Calculated properties

compound & system & method & remark & NQCC C_Q for Ga-71 [MHz] \\
\hline
amorphous-phase InGaZnO$_4$ & Ga atom (bonded to 4 O; 2.88 Å from the defect) at interstitial H (charge +1; as a hydroxyl; nearest metals In at 2.3 Å, Ga at 2.4 Å, In at 2.5 Å, Ga at 2.6 Å and Ga at 2.9 Å) & HSE06 on r2SCAN geometries & such values missed their lab check; a learned potential made the glass & -13.6 \\